Calculated properties

At the HSE06 level, Nb2MoAu (No. 225) (remark: without LO-TO splitting) shows a highest Γ-point phonon frequency of 212 cm^-1.